SiO2-on-Si3N4 structure (model no. 2), O atom (bonded to 2 Si at 1.68 to 1.69 Å with an angle of 116°; 2.1 Å into the amorphous Si3N4 from the interface) in a stack
functional: HSE06 ΔSCF
remark: atoms' shifts narrowly missed their lab check; one small model of the interface; includes this model's interface dipole
EB − ⟨EB⟩ for O 1s (average taken inside the amorphous SiO2): -0.74 eV

low quartz (SiO2), Ir atom occupying a Si lattice site (Ir(Si))
functional: DD-RSH-CAM
remark: a further charge may be stable; the carriers may be the host's own; a charge may not be stable
upper limit of the stable charge-state range: 2 e